| Crystal | Space group | Method | Result |
|---|---|---|---|
| orthorhombic ZnNiPt<sub>2</sub>O<sub>6</sub> | Cmmm | DFT-r2SCAN | volume 10.6 Å³/atom |
| CaPbFe2O6 | Fm-3m | r²SCAN+rVV10 | formation energy -1.84 eV/atom |
| KCuTe | P63/mmc | r²SCAN+rVV10 | energy given off on taking up O2 4.21 eV per molecule; mass that the first step takes up as O2 6.9 % |
| Pr2Ni17 | P63/mmc | DFT-r2SCAN | volume 12.7 Å³/atom |